Within v2-sregTM, Hg substituting for Ga (11-fold site) in TiIrGa5 (space group P4/mmm) (1 in 20) (remark: doubtful: the cells may differ in a second way, such as a distortion that only some of them made, so their differences needn't come from the stated change) is found to have an average DOS within approximately ±0.4 eV of the Fermi level of 0.388 states/eV per atom. Tungsten-site hafnium (Hf$_\text{W}$) in VWGeSi$_3$ (space group Amm2) (1 in every 6 substituted) was studied in DFT (PBEsol), where its average DOS within approximately ±0.4 eV of the Fermi level equals 0.324 states/eV per atom. La8CoPd3 (space group R-3m) was studied in SOGGA, where its average DOS within approximately ±0.4 eV of the Fermi level equals 1.135 states/eV per atom. Within HISS, a neutral C vacancy (next to 4 Hf and 2 Ti) in HfTi2C2N (space group I4mm) (30-atom cell) is found to have an average DOS within approximately ±0.4 eV of the Fermi level of 0.203 states/eV per atom. A neutral vacant niobium site (Vac$_\text{Nb}$) in FeNbF$_6$ (space group Fm$\bar{3}$m) (32-atom simulation cell) was studied in DFT (r2SCAN) (remark: doubtful: the run may have ended in a false, metastable or unconverged electronic or spin state), where its average DOS within approximately ±0.4 eV of the Fermi level equals 0.273 states/eV per atom and its spin polarization around the Fermi energy equals -99.47 %. NbW$_2$MoTe$_8$ (space group P3m1) was studied in optB88-vdW, where its average DOS within approximately ±0.4 eV of the Fermi level equals 0.328 states/eV per atom. Within DFT (LDA), VCr$_3$Pt$_{12}$ (space group Im$\bar{3}$m) is found to have an average DOS within approximately ±0.4 eV of the Fermi level of 0.994 states/eV per atom, a spin polarization around the Fermi energy of 54.61 %, a G$_{VRH}$ of 129.0 GPa, an E$_{Hill}$ of 336.9 GPa, a Γ-point frequency of the computational cell's topmost phonon branch of 221.6 cm⁻¹ and a maximum spin magnetic moment on a single atom of 2.687 μB. Within OFR2, Si$_3$C (space group P$\bar{3}$m1) is found to have an average DOS within approximately ±0.4 eV of the Fermi level of 0.176 states/eV per atom. Within DFT (r2SCAN), a neutral Ti-on-Ni antisite (site 4 of 4) in Ti5Ni5Ge6 (space group Pm) (32-atom cell) is found to have an average DOS within approximately ±0.4 eV of the Fermi level of 0.685 states/eV per atom. Platinum-site iridium (Ir$_\text{Pt}$) (6-fold site) in LaPt$_4$Ni (space group P$\bar{3}$1m) (1 in every 24 substituted) was studied in r2SCAN+SOC, where its average DOS within approximately ±0.4 eV of the Fermi level equals 0.727 states/eV per atom. NiCuSn$_2$ (space group Pmma) was studied in rev-vdW-DF2, where its average DOS within approximately ±0.4 eV of the Fermi level equals 0.483 states/eV per atom. Within DFT (PBEsol), a neutral arsenic-on-tin antisite defect (As$_\text{Sn}$) (site 3 of 3) in Ba$_2$Au$_3$Sn$_4$As (space group P$\bar{4}$m2) (30-atom simulation cell) is found to have an average DOS within approximately ±0.4 eV of the Fermi level of 0.382 states/eV per atom. Within DFT (PBEsol), titanium-site platinum (Pt$_\text{Ti}$) (12-fold site) in Ti$_5$Se$_4$ (space group I4/m) (1 in every 15 substituted) is found to have an average DOS within approximately ±0.4 eV of the Fermi level of 0.730 states/eV per atom. Within hybrid DFT (HSE06), TiVRu$_4$Ni$_2$ (space group Cmmm) is found to have an average DOS within approximately ±0.4 eV of the Fermi level of 0.641 states/eV per atom and an energy of mixing ΔE$_{mix}$ (reference states: VRu$_2$Ni and TiRu$_2$Ni, both in space group P4/mmm) of -3.338 meV/atom. Within hybrid DFT (HSE06), PtPb$_2$ (space group I4/mcm) is found to have an average DOS within approximately ±0.4 eV of the Fermi level of 0.420 states/eV per atom. Aluminum-site zinc (Zn$_\text{Al}$) in CuInAl (space group Ima2) (25% Zn-doped) was studied in DFT (LDA), where its average DOS within approximately ±0.4 eV of the Fermi level equals 0.329 states/eV per atom. Within SG4, sulfur-site chlorine (Cl$_\text{S}$) (next to 4 Ba and 2 La) in Ba$_5$La$_3$S$_8$ (space group R$\bar{3}$m) (1 in every 16 substituted) is found to have an average DOS within approximately ±0.4 eV of the Fermi level of 0.406 states/eV per atom. Within DFT (PBEsol), thallium-site cadmium (Cd$_\text{Tl}$) in Tl$_2$TcF$_6$ (space group P$\bar{3}$m1) (1 in every 6 substituted) (remark: doubtful: the average over energy may be far from the value at the Fermi level itself, and can even change the other way) is found to have an average DOS within approximately ±0.4 eV of the Fermi level of 0.917 states/eV per atom. Within DFT (PBEsol), vanadium-site iron (Fe$_\text{V}$) in TiVO$_4$ (space group Pmc2$_1$) (1 in every 4 substituted) (remark: doubtful: the moment doesn't fit the electron count, so bands are partly filled on this k-mesh) is found to have an average DOS within approximately ±0.4 eV of the Fermi level of 0.267 states/eV per atom, a spin polarization around the Fermi energy of -18.68 %, a total magnetic moment per cell of 5.391 μB and a maximum spin magnetic moment on a single atom of 3.363 μB. A neutral vacant antimony site (Vac$_\text{Sb}$) in Au$_2$InSn$_2$Sb (space group R3m) (24-atom simulation cell) was studied in hybrid DFT (HSE06), where its average DOS within approximately ±0.4 eV of the Fermi level equals 0.342 states/eV per atom. Ca$_5$Cu$_2$Cd (space group I4/mcm) was studied in DFT (r2SCAN), where its average DOS within approximately ±0.4 eV of the Fermi level equals 0.654 states/eV per atom. Al$_4$N$_2$PAs (space group P3m1) was studied in hybrid DFT (HSE06), where its average DOS within approximately ±0.4 eV of the Fermi level equals 0.024 states/eV per atom. Within GFN1-xTB (tight binding), niobium-site tungsten (W$_\text{Nb}$) (site 1 of 2) in NbSe$_2$ (space group P6$_3$/mmc) (25% W-doped) is found to have an average DOS within approximately ±0.4 eV of the Fermi level of 0.854 states/eV per atom. Within DFT (r2SCAN), a neutral V vacancy in Hf2VN3 (space group P-3m1) (24-atom cell) is found to have an average DOS within approximately ±0.4 eV of the Fermi level of 0.295 states/eV per atom, a spin polarization around the Fermi energy of 30.52 %, a total magnetic moment per cell of 5.813 μB and a maximum spin magnetic moment on a single atom of 1.678 μB. Within r2SCAN+SOC, gold-site mercury (Hg$_\text{Au}$) (next to 2 Au and 4 Pt) in Ba$_2$Pt$_5$Au$_5$ (space group Pmmm) (20% Hg-doped) is found to have an average DOS within approximately ±0.4 eV of the Fermi level of 0.412 states/eV per atom. Within hybrid DFT (HSE06), a neutral vacant nickel site (Vac$_\text{Ni}$) (next to 5 Fe, 4 Ni and 3 Rh) in Fe$_4$Rh$_4$Ni$_5$ (space group P$\bar{1}$) (26-atom simulation cell) is found to have an average DOS within approximately ±0.4 eV of the Fermi level of 0.354 states/eV per atom, a spin polarization around the Fermi energy of -33.78 %, a total magnetic moment per cell of 40.82 μB and a maximum spin magnetic moment on a single atom of 3.493 μB. Within r2SCAN-L, cobalt-site copper (Cu$_\text{Co}$) (site 3 of 4) in Ta$_2$MoCo$_9$ (space group P4/mmm) (1 in every 36 substituted) is found to have an average DOS within approximately ±0.4 eV of the Fermi level of 0.861 states/eV per atom. HfZr$_3$Co$_4$Ni$_4$In$_4$ (space group P$\bar{4}$3m) was studied in DFT (r2SCAN), where its average DOS within approximately ±0.4 eV of the Fermi level equals 0.287 states/eV per atom, its spin polarization around the Fermi energy equals 37.42 %, its maximum spin magnetic moment on a single atom equals 1.590 μB and its energy of mixing ΔE$_{mix}$ (reference states: HfCoNiIn and ZrCoNiIn, both in space group F$\bar{4}$3m) equals 0.107 meV/atom. Indium-site germanium (Ge$_\text{In}$) in CsCl-type RhIn (1 in every 16 substituted) was studied in r2SCAN+rVV10, where its average DOS within approximately ±0.4 eV of the Fermi level equals 0.522 states/eV per atom. Co substituting for Sb in rhombohedral Sb (space group R-3m) (1 in 32) was studied in DFT (PBEsol), where its average DOS within approximately ±0.4 eV of the Fermi level equals 0.420 states/eV per atom. Within r2SCAN+SOC, WPt (space group Amm2) is found to have an average DOS within approximately ±0.4 eV of the Fermi level of 0.553 states/eV per atom. A neutral carbon interstitial defect (C$_\text{i}$) in W$_5$Mo$_7$ (space group P2/m) (24-atom simulation cell) was studied in hybrid DFT (HSE06), where its average DOS within approximately ±0.4 eV of the Fermi level equals 0.454 states/eV per atom.